When BiCdI [P21/m] is calculated with r2SCAN+rVV10, the exfoliation energy is 17.9 meV/Å², the exfoliation energy is 125 meV/atom, the layer ionisation energy is 5.15 eV and the layer electron affinity is 3.13 eV.

We ran r2SCAN+rVV10 on Cu(NO₃)₂ (cupric nitrate) [P-1] and found that its exfoliation energy is 20.1 meV/Å², its exfoliation energy is 42 meV/atom, its layer ionisation energy is 6.96 eV and its layer electron affinity is 5.90 eV.

We ran r2SCAN+rVV10 on GeTe (germanium monotelluride) [R-3m] and found that its exfoliation energy is 29.8 meV/Å², its exfoliation energy is 208 meV/atom and its exfoliation energy from a better stacking is 30.2 meV/Å².

When NiBa₂P [R3m] is calculated with r2SCAN+rVV10, the exfoliation energy is 45.7 meV/Å², the exfoliation energy is 169 meV/atom, the layer states at Fermi level is 0.60 per eV per atom, the layer work function is 2.97 eV and the layer net moment is 1.05 μB per formula unit.